At the r2SCAN+rVV10//rev-vdW-DF2 level, the decomposition of CH$_3$CH(CH$_3$)OH* to CH$_3$C(CH$_3$)OH* + H* over Mo(110) in the presence of coadsorbed cyclopentadienyl (Cp) at 2.3 nm⁻² (slab cell with a surface area of 1.75 nm²) (remark: the same calculation in rev-vdW-DF2 missed its lab check on clean surfaces' barriers; any barrier to entering the layer is left out) shows an E$_{TS}$ − E(gas-phase reactant) of 0.07 eV.
At the optB88-vdW//rev-vdW-DF2 level, the reaction Ru(C6H6)(chd)* → Ru(cyclo[CCHCHCHCHCH])(chd)* + H* on Ru(10-15) precovered with 5.9 O per nm² (1.69 nm² cell, chd: 1,3-cyclohexadiene) (remark: the same calculation in rev-vdW-DF2 missed its lab check on clean surfaces' barriers; the layer rearranges into a higher form than its reference, and a lower one may exist; the search may have missed a lower arrangement of the layer) shows an E$_{TS}$ − E(gas-phase reactant) of -2.62 eV and a ΔE$_{TS}$ relative to the clean surface (gas-phase reference for both) of 0.89 eV.
According to r2SCAN+rVV10//rev-vdW-DF2, the reaction Rh(hfac)(CO)2* → Rh(CO)2* + hfac* on Rh(211) precovered with 5.6 Al per nm² (1.78 nm² cell, hfac: hexafluoroacetylacetonate) (remark: the same calculation in rev-vdW-DF2 missed its lab check on clean surfaces' barriers; the slab's lower magnetic state isn't used; DFT didn't follow the whole path) has an E$_{TS}$ − E(gas-phase reactant) of -4.12 eV.
At the rev-vdW-DF2 level, the surface reaction CH$_3$CH$_2$I_ads → CH$_2$CH$_2$I_ads + H_ads on Ir(111) with 2.9 × 10¹⁴ cm⁻² of preadsorbed PF$_3$ (slab cell with a surface area of 1.03 nm²) (remark: this method missed its lab check on clean surfaces' barriers; any barrier to entering the layer is left out) shows an E$_{TS}$ − E(gas-phase reactant) of -0.18 eV.